* AlBN2 in P-4m2, +0.75% (110) biaxial strain: r²SCAN (remark: without LO-TO splitting) highest zone-center phonon 946 cm⁻¹
* Zn2Al2S2Se3 in P-3m1: HSE06+D3 theoretical smallest direct gap 1.749 eV